Crystal & Space group & System & Method & Result \\
\hline
ZnBe2Se3 & P3m1 & - & DD-RSH-CAM with spin-orbit coupling & calculated bandgap 3.51 eV \\
hexagonal Dy-Ga-Al compound DyGaAl & P6$_3$/mmc & - & DFT-r2SCAN & rigidity modulus 54 GPa; Young's modulus 130 GPa \\
tetragonal Po$_2$Te & P4/mmm & - & G₀W₀@r²SCAN & G0W0 electron lifetime at 2 eV 3.6 fs; G0W0 electron inelastic mean free path at 2 eV 4.4 nm; G0W0 electron inelastic mean free path at 5 eV 5.3 nm; inelastic lifetime τ of 2 eV holes in the G0W0 approximation 5.8 fs; hole λ$_{inel}$ (2 eV, G₀W₀) 8.2 nm \\
rhombohedral Ca$_2$BC$_3$O$_5$N$_3$ & R3 & - & DFT-HSE06 & net magnetization 0.00 μB/atom \\
CuZnVO4 & R3 & - & r²SCAN+U & net magnetization 0.00 μB/atom \\
ZrSn2O6 & P42/mnm & - & DFT-r2SCAN & net magnetization 0.00 μB/atom \\
hexagonal Tl$_2$Si$_2$O$_5$ & P6$_3$/mmc & - & DFT-HSE06 & enthalpy of formation -2.19 eV atom⁻¹ \\
tetragonal Pb$_3$MgSe$_2$S$_2$ & I4/mmm & - & DFT-r2SCAN & compression modulus 57 GPa \\
NbCoGe & Pnma & - & DFT-r2SCAN & r.m.s. velocity on the Fermi surface 2.05 10⁵ m/s \\
cubic LiHf$_2$S$_4$ (lithium hafnium sulfide) & Fd$\bar{3}$m & - & DFT-r2SCAN & cell volume per atom 20.7 Å³/atom \\
tetragonal Ba$_4$PdAs$_2$ (barium palladium arsenide) & I$\bar{4}$2d & temperature: 600, bands: hse06, doping: 19 & Boltzmann transport with scattering in proportion to the density of states (r²SCAN's bands fitted to HSE06's, with spin-orbit coupling) & n-type Seebeck coefficient S (10¹⁹ cm⁻³, 600 K, DOS-proportional scattering) -343 μV/K; Seebeck coefficient at 600 K and a hole concentration of 10¹⁹ cm⁻³ (scattering rate proportional to the DOS) 267 μV/K \\
Cu2InGaO4 & P-3m1 & - & DFT-HSE06 & enthalpy of formation -1.27 eV atom⁻¹ \\
rhombohedral ZnIn$_3$As$_3$Te & R3m & - & r²SCAN+rVV10 & rigidity modulus 27 GPa; Young's modulus 69 GPa \\
monoclinic Sr$_2$BiScO$_6$ (strontium bismuth scandium oxide) & P2$_1$/c & - & DFT-HSE06 & lattice contribution to the thermal conductivity at 300 K, maximum over all directions (Boltzmann transport, HSE06) 3.90 W/m-K \\
orthorhombic Ca$_3$SnTe$_4$ (calcium tin telluride) & Cmcm & - & DFT-HSE06 & calculated minimum direct band gap 0.64 eV \\
tetragonal Cu-Zn-Ga compound CuZn$_3$Ga$_2$ & P4/mmm & - & r²SCAN, from the Fermi surface & mean plasma frequency 10.15 eV \\